beta-Ga2O3 [C2/m], substitutional Ag impurity at the Ga site (Ag_Ga), charge -1, spin 1/2, on the Ga site with 6 O at a mean 2.00 Å, about C1 symmetry, nucleus: O with 2 Ga at 1.80 Å and 1 Ag at 2.08 Å, 2.08 Å from the atom with the most spin by HSE06 hybrid DFT -> isotropic ¹⁷O hyperfine coupling a -79.8 MHz, axial ¹⁷O hyperfine coupling b (A∥ = a + 2b) -15.8 MHz, quadrupole coupling eQVzz/h of ¹⁷O 7.11 MHz, field-gradient asymmetry η 0.03, net spin on the atom (in its Voronoi cell) 0.096 electrons, net s spin on the atom (in its PAW sphere) 0.010 electrons
monoclinic ZnGaInO4 [P2/m], substitutional Mn impurity at the Ga site (Mn_Ga), spin-5/2 centre with charge -1 and pseudo-Cs symmetry, Ga/Zn row-ordered structure by HSE06 hybrid DFT -> net spin on all the Ga atoms 0.01 electrons, net spin on all the In atoms 0.01 electrons, net spin on all the Mn atoms 4.63 electrons, net spin on all the O atoms 0.33 electrons, net spin on all the Zn atoms 0.02 electrons
aqueous conversion of [Mn(C3H2O4)(H2O)4]⁺ (octahedral, quintet, ligand bound by 2 carboxyl O) to [Mn(C3H3O4)(OH)(H2O)4]⁺ (octahedral, quintet, ligand bound by 1 carboxyl O, protonated at carboxyl O), balanced by liquid water; ligand, in any protonation state: malonate by ωB97M-V/SMD//B3LYP-D4 with no outer waters (remark: not checked against measurements) -> standard Gibbs energy change at 25 °C 23.8 kJ/mol
reaction Ni(tmeda)Cl2* → NiCl2* + tmeda* on Al-terminated NiAl(100), tmeda: tetramethylethylenediamine by optB88-vdW//rev-vdW-DF2 (remark: this method puts whole depositions too far uphill) -> reaction energy (each species adsorbed separately) 0.05 eV
all-amorphous HfO2-on-In3GaZn2O8 stack, Hf atom (bonded to 7 O at 2.03 to 2.30 Å; bonded to the added O; 3.2 Å into the amorphous HfO2 from the interface) at interstitial O (charge -2; 2.7 Å into the amorphous HfO2 from the interface) in a stack by PBEsol ΔSCF on HSE06 geometries (remark: atoms' shifts narrowly missed their lab check; one small model of the interface; includes a wider rearrangement of the stack; atoms move off their sites; the frozen core made Hf's shifts 21% too large in test molecules) -> core-level Hf 4f binding-energy shift (relative to the same atom without the defect) -0.60 eV, initial-state part of the Hf 4f shift (relative to the same atom without the defect) -0.66 eV, final-state (screening) part of the Hf 4f shift (relative to the same atom without the defect) 0.06 eV
amorphous In-Ga-Zn oxide (In:Ga:Zn = 2:1:2), Ga atom (bonded to 4 O and 1 H; to 4 O without the defect; 1.92 Å from the defect) at interstitial H (charge -1; as H on metal; nearest metals Ga at 1.6 Å, Ga at 1.9 Å, Zn at 3.1 Å, In at 3.1 Å and Ga at 3.4 Å) by LAK on r2SCAN geometries (remark: such values missed their lab check; a learned potential made the glass; usually not the lowest form at this charge; includes a lasting rearrangement of the glass) -> quadrupole coupling C_Q of ⁷¹Ga -21.1 MHz
aqueous cleavage of the Si-Ge bond of Si(OH)2-Ge on an edge of a ten-atom cage cut from silicon and capped with H, as on a (100) face, with Si elsewhere (a cluster model of SiGe) by water, microsolvated by 3 additional waters, in pure water, associative channel by B3LYP-D4/C-PCM (remark: this method missed its lab check; ωB97M-V's barriers for Ge and SiGe are far above those from measured etch rates) -> Gibbs energy rise at 25 °C (between the two points that set ωB97M-V's barrier) 63.4 kJ/mol
clean m-HfO2(001), surface Hf atom (bonded to 5 O, and to N of the adsorbate; 0.9 Å below the adsorbate-free surface's top heavy atom) beside intact adsorbed N2O, coverage 0.95 × 10¹⁴ cm⁻² by r2SCAN ΔSCF on r2SCAN+rVV10 geometries (remark: its lab check passed, but had no case like this; the surface is metastable, as it has a lower form; its calibration, in a metal, may not carry over; less sure for a transition metal in a compound) -> core-level Hf 4f7/2 binding energy (from the vacuum level of the adsorbate-free surface, calibrated to one measured line) 22.42 eV